Task: estimate the transition-state theory on PBEsol with r2SCAN+rVV10's prefactor result for a single Mo adatom on a pseudomorphic two-layer Ag film on Mo(110) (remark: not checked against measurements; the added element's arrangement is assumed).
Answer: single-path hopping rate in the most favourable direction at 25 °C 6.8e+06 s⁻¹, single-path hopping rate in the most favourable direction at 100 °C 8.7e+07 s⁻¹, single-path hopping rate in the most favourable direction at 250 °C 1.6e+09 s⁻¹ and single-path hopping rate in the most favourable direction at 400 °C 8e+09 s⁻¹

Q: What does transition-state theory on r2SCAN+rVV10 give for a single Mo adatom on two layers of pseudomorphic Cu on Ru(0001) (remark: not checked against measurements; a lower site may have been missed; the adatom is metastable, as it's lower once it enters or rearranges the surface; functionals disagree on its spin; the added element's arrangement is assumed; only a scale, as the barrier is under 3 kT)?
A: The single-path hopping rate in the most favourable direction at 25 °C is 2.3e+12 s⁻¹, the single-path hopping rate in the most favourable direction at 100 °C is 2.6e+12 s⁻¹, the single-path hopping rate in the most favourable direction at 250 °C is 2.9e+12 s⁻¹ and the single-path hopping rate in the most favourable direction at 400 °C is 3.1e+12 s⁻¹.

Q: What does transition-state theory on PBEsol with r2SCAN+rVV10's prefactor give for C/MgO(100) (single adatom, bare surface) (remark: the same calculation in r2SCAN+rVV10 missed its lab check on barriers; assumes that the spin changes freely along the path)?
A: The single-path hopping rate in the most favourable direction at 25 °C is 6.3e-08 s⁻¹, the single-path hopping rate in the most favourable direction at 100 °C is 0.00055 s⁻¹, the single-path hopping rate in the most favourable direction at 250 °C is 17 s⁻¹ and the single-path hopping rate in the most favourable direction at 400 °C is 5300 s⁻¹.

Q: What does transition-state theory on r2SCAN+rVV10 give for a single Nb adatom on monolayer MoS2 (remark: this method missed its lab check on barriers)?
A: The single-path hopping rate in the most favourable direction at 25 °C is 17 s⁻¹, the single-path hopping rate in the most favourable direction at 100 °C is 3700 s⁻¹, the single-path hopping rate in the most favourable direction at 250 °C is 1.6e+06 s⁻¹ and the single-path hopping rate in the most favourable direction at 400 °C is 4.9e+07 s⁻¹.

Task: estimate the transition-state theory on PBEsol with r2SCAN+rVV10's prefactor result for an individual Cu adatom on Cu(100) with a 25% monolayer coverage of S (remark: not checked against measurements; the added element's arrangement is assumed).
Answer: single-path hopping rate in the most favourable direction at 25 °C 0.066 s⁻¹, single-path hopping rate in the most favourable direction at 100 °C 40 s⁻¹, single-path hopping rate in the most favourable direction at 250 °C 61000 s⁻¹ and single-path hopping rate in the most favourable direction at 400 °C 3.5e+06 s⁻¹

Q: What does transition-state theory on r2SCAN+rVV10 give for a single Mo adatom on the W(110) surface whose outermost layer is one-quarter Pt (remark: not checked against measurements; the added element's arrangement is assumed)?
A: The single-path hopping rate in the most favourable direction at 25 °C is 4.5e-08 s⁻¹, the single-path hopping rate in the most favourable direction at 100 °C is 0.00043 s⁻¹, the single-path hopping rate in the most favourable direction at 250 °C is 15 s⁻¹ and the single-path hopping rate in the most favourable direction at 400 °C is 4900 s⁻¹.

Q: What does transition-state theory on r2SCAN+rVV10 with RPBE's prefactor give for a single Co adatom on Co(0001) with Zr in a quarter of its top layer (remark: not checked against measurements; the added element's arrangement is assumed)?
A: The single-path hopping rate in the most favourable direction at 25 °C is 0.0011 s⁻¹, the single-path hopping rate in the most favourable direction at 100 °C is 1.7 s⁻¹, the single-path hopping rate in the most favourable direction at 250 °C is 7200 s⁻¹ and the single-path hopping rate in the most favourable direction at 400 °C is 750000 s⁻¹.

Task: estimate the transition-state theory on RPBE with r2SCAN+rVV10's prefactor result for Ge/TiN(100) (single adatom, bare surface) (remark: the same calculation in r2SCAN+rVV10 missed its lab check on barriers; the program warned about an electronic state).
Answer: single-path hopping rate in the most favourable direction at 25 °C 3.6 s⁻¹, single-path hopping rate in the most favourable direction at 100 °C 820 s⁻¹, single-path hopping rate in the most favourable direction at 250 °C 400000 s⁻¹ and single-path hopping rate in the most favourable direction at 400 °C 1.3e+07 s⁻¹

Task: estimate the transition-state theory on rev-vdW-DF2 with r2SCAN+rVV10's prefactor result for Pd/GaN(10-10) (single adatom, bare surface) (remark: the same calculation in r2SCAN+rVV10 missed its lab check on barriers).
Answer: single-path hopping rate in the most favourable direction at 25 °C 18000 s⁻¹, single-path hopping rate in the most favourable direction at 100 °C 760000 s⁻¹, single-path hopping rate in the most favourable direction at 250 °C 5.3e+07 s⁻¹ and single-path hopping rate in the most favourable direction at 400 °C 5.6e+08 s⁻¹

Q: What does transition-state theory on r2SCAN+rVV10 give for a single Cu adatom on Ir(111) (remark: this method missed its lab check on barriers)?
A: The single-path hopping rate in the most favourable direction at 25 °C is 3.7e+09 s⁻¹, the single-path hopping rate in the most favourable direction at 100 °C is 1.3e+10 s⁻¹ and the single-path hopping rate in the most favourable direction at 250 °C is 5.8e+10 s⁻¹.

Task: estimate the transition-state theory on r2SCAN+rVV10 result for a single Ru adatom on bare CoSi2(111), ending in a Si-Co-Si trilayer (remark: this method missed its lab check on barriers; functionals disagree on its spin).
Answer: single-path hopping rate in the most favourable direction at 25 °C 3.4e-26 s⁻¹, single-path hopping rate in the most favourable direction at 100 °C 1.7e-18 s⁻¹, single-path hopping rate in the most favourable direction at 250 °C 1e-09 s⁻¹ and single-path hopping rate in the most favourable direction at 400 °C 7.4e-05 s⁻¹

Q: What does transition-state theory on r2SCAN+rVV10 give for a single Ag adatom on Si(111), with one H on each top Si atom (remark: this method missed its lab check on barriers; may depend on the cell and k-mesh; only a scale, as the barrier is under 3 kT)?
A: The single-path hopping rate in the most favourable direction at 100 °C is 1.4e+11 s⁻¹, the single-path hopping rate in the most favourable direction at 250 °C is 3e+11 s⁻¹ and the single-path hopping rate in the most favourable direction at 400 °C is 4.7e+11 s⁻¹.

Q: What does transition-state theory on PBEsol give for a Co adatom on Pd(111) (remark: the same calculation in r2SCAN+rVV10 missed its lab check on barriers; only a scale, as the barrier is under 3 kT)?
A: The single-path hopping rate in the most favourable direction at 400 °C is 1.7e+11 s⁻¹.

Q: What does transition-state theory on r2SCAN+rVV10 with rev-vdW-DF2's prefactor give for a single Ru adatom on bare RuAl(110) (remark: this method missed its lab check on barriers; functionals disagree on its spin; the slab's magnetism may be an artefact)?
A: The single-path hopping rate in the most favourable direction at 25 °C is 0.47 s⁻¹, the single-path hopping rate in the most favourable direction at 100 °C is 170 s⁻¹, the single-path hopping rate in the most favourable direction at 250 °C is 130000 s⁻¹ and the single-path hopping rate in the most favourable direction at 400 °C is 5.3e+06 s⁻¹.

Task: estimate the transition-state theory on PBEsol with r2SCAN+rVV10's prefactor result for a single Au adatom on a 1.5% biaxially compressed Au(111) surface (remark: not checked against measurements).
Answer: single-path hopping rate in the most favourable direction at 25 °C 1.4e+10 s⁻¹ and single-path hopping rate in the most favourable direction at 100 °C 3.4e+10 s⁻¹

Task: estimate the transition-state theory on PBEsol result for a single Ru adatom on a pseudomorphic Ru bilayer on the Rh(111) surface (remark: not checked against measurements; the added element's arrangement is assumed).
Answer: single-path hopping rate in the most favourable direction at 25 °C 270 s⁻¹, single-path hopping rate in the most favourable direction at 100 °C 29000 s⁻¹, single-path hopping rate in the most favourable direction at 250 °C 5.9e+06 s⁻¹ and single-path hopping rate in the most favourable direction at 400 °C 1.1e+08 s⁻¹

Q: What does transition-state theory on rev-vdW-DF2 give for a single Ru atom adsorbed on the bare Ta-terminated θ-TaN(0001) surface (remark: the same calculation in r2SCAN+rVV10 missed its lab check on barriers)?
A: The single-path hopping rate in the most favourable direction at 25 °C is 180000 s⁻¹, the single-path hopping rate in the most favourable direction at 100 °C is 4.9e+06 s⁻¹, the single-path hopping rate in the most favourable direction at 250 °C is 2.1e+08 s⁻¹ and the single-path hopping rate in the most favourable direction at 400 °C is 1.7e+09 s⁻¹.

Q: What does transition-state theory on PBEsol give for a single Ir adatom on Ti(0001) under 1.5% of biaxial compression (remark: not checked against measurements; the program warned about an electronic state)?
A: The single-path hopping rate in the most favourable direction at 25 °C is 3.8e+06 s⁻¹, the single-path hopping rate in the most favourable direction at 100 °C is 5.5e+07 s⁻¹, the single-path hopping rate in the most favourable direction at 250 °C is 1.1e+09 s⁻¹ and the single-path hopping rate in the most favourable direction at 400 °C is 6.1e+09 s⁻¹.

Task: estimate the transition-state theory on RPBE with PBEsol's prefactor result for a single W adatom on one layer of pseudomorphic Ti on Ta(110) (remark: not checked against measurements; the added element's arrangement is assumed).
Answer: single-path hopping rate in the most favourable direction at 25 °C 120000 s⁻¹, single-path hopping rate in the most favourable direction at 100 °C 4e+06 s⁻¹, single-path hopping rate in the most favourable direction at 250 °C 2.1e+08 s⁻¹ and single-path hopping rate in the most favourable direction at 400 °C 1.8e+09 s⁻¹

Task: estimate the transition-state theory on PBEsol with r2SCAN+rVV10's prefactor result for atomic Al on single-layer graphene (isolated adatom) (remark: the same calculation in r2SCAN+rVV10 missed its lab check on barriers; only a scale, as the barrier is under 3 kT).
Answer: single-path hopping rate in the most favourable direction at 400 °C 2.1e+11 s⁻¹

Task: estimate the transition-state theory on r2SCAN+rVV10 with rev-vdW-DF2's prefactor result for an individual hydrogen atom on otherwise adsorbate-free W2N(001) with a tetragonal β-Mo2N-type lattice (remark: this method missed its lab check on barriers; the slab's magnetism may be an artefact; the surface is metastable, as it has a lower form).
Answer: single-path hopping rate in the most favourable direction at 25 °C 3e+07 s⁻¹, single-path hopping rate in the most favourable direction at 100 °C 4e+08 s⁻¹, single-path hopping rate in the most favourable direction at 250 °C 8e+09 s⁻¹ and single-path hopping rate in the most favourable direction at 400 °C 4.3e+10 s⁻¹

Q: What does transition-state theory on rev-vdW-DF2 with r2SCAN+rVV10's prefactor give for a single Ag adatom on monolayer WSe2 (remark: the same calculation in r2SCAN+rVV10 missed its lab check on barriers; only a scale, as the barrier is under 3 kT)?
A: The single-path hopping rate in the most favourable direction at 25 °C is 9.2e+10 s⁻¹, the single-path hopping rate in the most favourable direction at 100 °C is 1.4e+11 s⁻¹, the single-path hopping rate in the most favourable direction at 250 °C is 2.4e+11 s⁻¹ and the single-path hopping rate in the most favourable direction at 400 °C is 3.2e+11 s⁻¹.